DFT results

Compound & Space group & Functional & Result \\
\hline
Y$_{12}$MgNi$_6$ & Im-3 & DFT-r2SCAN & average QTAIM charge of Mg -1.62 e; average QTAIM charge of Ni -1.85 e \\
C$_{10}$H$_{26}$O$_6$P$_2$Sn & P-1 & r2SCAN+rVV10 & average QTAIM charge of Sn 2.13 e; average QTAIM charge of H -0.03 e; average QTAIM charge of C 0.02 e; average QTAIM charge of P 3.66 e; average QTAIM charge of O -1.48 e \\
NiCO$_3$ & Pnma & r2SCAN+U & average QTAIM charge of Ni 1.43 e; average QTAIM charge of C 2.39 e; average QTAIM charge of O -1.27 e \\
Fr2Ag2TiS4 & P42/mcm & r2SCAN+rVV10 & average QTAIM charge of Fr 0.82 e; average QTAIM charge of Ag 0.34 e; average QTAIM charge of Ti 1.75 e; average QTAIM charge of S -1.02 e \\
Sc3Rh4Sb & R-3m & DFT-r2SCAN & average QTAIM charge of Sc 1.58 e; average QTAIM charge of Rh -1.19 e; average QTAIM charge of Sb 0.00 e \\
MgIr$_4$B$_3$ & Pmmm & DFT-r2SCAN & average QTAIM charge of Mg 1.62 e; average QTAIM charge of Ir -0.60 e; average QTAIM charge of B 0.26 e \\
CePrN2 & R-3m & DFT-r2SCAN & average QTAIM charge of Ce 1.84 e; average QTAIM charge of Pr 1.73 e; average QTAIM charge of N -1.79 e \\
HgLiNa₂F₆ & P1, #1 & DFT-r2SCAN & average QTAIM charge of Na 0.91 e; average QTAIM charge of Li 0.92 e; average QTAIM charge of Hg 1.57 e; average QTAIM charge of F -0.72 e \\
ordered Hf$_{1.5}$Zr$_{0.5}$N & C2/m & DFT-r2SCAN & average QTAIM charge of Hf 1.01 e; average QTAIM charge of Zr 1.23 e; average QTAIM charge of N -1.97 e \\
Ag2MnSnS4 & I-42m & DFT-r2SCAN & average QTAIM charge of Ag 0.44 e; average QTAIM charge of Mn 1.23 e; average QTAIM charge of Sn 1.59 e; average QTAIM charge of S -0.92 e \\
Mg$_7$Zn$_2$Ga$_2$ & C2/m & DFT-r2SCAN & average QTAIM charge of Mg 1.29 e; average QTAIM charge of Zn -2.70 e; average QTAIM charge of Ga -1.83 e \\
La$_2$MgNi$_3$Sn$_4$ & P-4m2 & DFT-r2SCAN & average QTAIM charge of La 1.50 e; average QTAIM charge of Mg 1.51 e; average QTAIM charge of Ni -0.65 e; average QTAIM charge of Sn -0.64 e \\
C10H10Cl2HgN6O2 & P-1 & r2SCAN+rVV10 & average QTAIM charge of Hg 0.96 e; average QTAIM charge of C 0.76 e; average QTAIM charge of O -1.25 e; average QTAIM charge of N -1.30 e; average QTAIM charge of H 0.28 e; average QTAIM charge of Cl -0.55 e \\
Ca$_2$RhPt$_3$Ga$_4$ & P-4m2 & DFT-r2SCAN & average QTAIM charge of Ca 1.47 e; average QTAIM charge of Rh -0.67 e; average QTAIM charge of Pt -1.38 e; average QTAIM charge of Ga 0.47 e \\
Zr$_2$Co$_2$Pt & P4/mbm & DFT-r2SCAN & average QTAIM charge of Zr 1.59 e; average QTAIM charge of Co -0.86 e; average QTAIM charge of Pt -1.45 e \\
Y$_2$NiRh$_3$Ge$_4$ & P-4m2 & DFT-r2SCAN & average QTAIM charge of Y 1.79 e; average QTAIM charge of Ni -0.23 e; average QTAIM charge of Rh -1.04 e; average QTAIM charge of Ge -0.06 e \\